Q: What does PBEsol give for a neutral Ir vacancy in Ti2Ir2In (P4/mbm) (40-atom cell)?
A: The density of states within about 0.4 eV of the Fermi level is 0.688 states/eV per atom.

Q: What does r²SCAN give for the TaMn2Ge (1 1 0) surface (Fm-3m) (8.3 Å thick)?
A: The work function is 4.5 eV.

Q: What does HSEsol give for the BaPd2InGe (1 0 0) surface (P4/nmm) (4.5 Å thick)?
A: The work function is 3.1 eV.

Task: estimate the SOGGA result for MgZnIn2As2Se2 (Pm).
Answer: energy of mixing from ZnInAsSe and MgInAsSe in the R3m structure 2.698 meV/atom